ωB97X-D3(BJ) predicts that gaseous WOF4⁺ (doublet, cation of: tetrafluorooxotungsten) has a Hirshfeld charge on the W atom of 1.24 e, a Hirshfeld charge on the O atom of -0.01 e, a least positive Hirshfeld charge on one F atom of -0.06 e, a most positive Hirshfeld charge on one F atom of -0.05 e, a Hirshfeld spin population on the W atom of -0.02 and a Hirshfeld spin population on the O atom of 0.90.
PW6B95-D3(BJ)//ωB97X-D3(BJ) gives the vapor-phase conversion of RhCl(CO) into Rh(NH2)2Cl(CO) via N2H4 oxidative addition (remark: the same calculation in ωB97M-V missed its lab check on activation energies; part of the path wasn't followed, so the barrier may be higher; a far lower saddle may exist) a transition-state enthalpy at 298 K (relative to the separated reactants, triplet path) of 52.3 kJ/mol.